Calculated properties

With r²SCAN, we obtain for HoIr₃B₂ in P6/mmm, hexagonal a mean interband ε2 from 800 to 2500 nm of 31.
Calculations on Mo₅Cr₁₁ in Pm, monoclinic with r²SCAN yield a resistivity times mean free path along worst axis of 29.8 ×10⁻¹⁶ Ω m² and a spin polarisation of current of 1 %.